Calculated properties

r²SCAN run on MnW5 [Cmmm] (remark: doubtful: it includes the strain energy of another functional's geometry) finished: formation enthalpy = 0.12 eV per atom
TM run on Ni6BBi2 [Fm-3m] finished: formation enthalpy = 0.01 eV per atom
rVV10 run on MoW2S5Te [P3m1] finished: formation enthalpy = -0.72 eV per atom
MS2 run on TiHfN2 [Pmmn] (remark: doubtful: it includes the strain energy of another functional's geometry) finished: formation enthalpy = -1.83 eV per atom
PET-OMAD-S (machine-learned potential) run on NbTaN [Cm] finished: formation enthalpy = -1.08 eV per atom
HSE run on Pb3Si4C5 [P3m1] (remark: doubtful: it includes the strain energy of another functional's geometry) finished: formation enthalpy = 1.11 eV per atom
LDA run on InNi2 [Cmcm] (remark: doubtful: it includes the strain energy of another functional's geometry) finished: formation enthalpy = -0.03 eV per atom
r²SCAN run on Ca5BaO6 [C2/m] finished: formation enthalpy = -3.10 eV per atom
r²SCAN run on thortveitite-type indium pyrosilicate finished: formation enthalpy = -2.51 eV per atom
r²SCAN+rVV10 run on AuPt4Mn5 [P4/mmm] (remark: not the ground state) finished: formation enthalpy = -0.61 eV per atom
r²SCAN run on Sb4SSe5 [C2/m] finished: formation enthalpy = -0.21 eV per atom
GAM run on Zn4FeSc2Ge2 [I4/mmm] finished: formation enthalpy = -0.05 eV per atom